DFT results

With r2SCAN+rVV10, we obtain for tricarbonyl(trimethylenemethane)ruthenium adsorbed on a full inhibitor layer of 1,2,4-triazole (bound by triazole → C2H2N3* + ½ H2; 5.4 per nm²) on clean Cu(111) (surface cell area 1.48 nm²) a smallest separation between an H atom of the molecule and an N atom of an inhibitor of 2.65 angstrom, a z(Ru, precursor) − z(top heavy atom, undisturbed layer) of 4.0 angstrom and a Bader net charge of the adsorbate of 0.01 e.